According to PBE, the LiF(1 1 0) surface (d_slab = 12.9 Å) has an electron affinity χ of 1.09 eV. In experiments on LiF (Fm-3m), the electron affinity is 1 eV (nanostructure, 15 nm nanocrystalline film on Si(001), not epitaxial, (e).
According to r²SCAN+rVV10, a thin film exposing the (001) face of SiO2 (roughly 7 Å in thickness, outermost O sites occupied by S) has an electron affinity χ of 4.06 eV.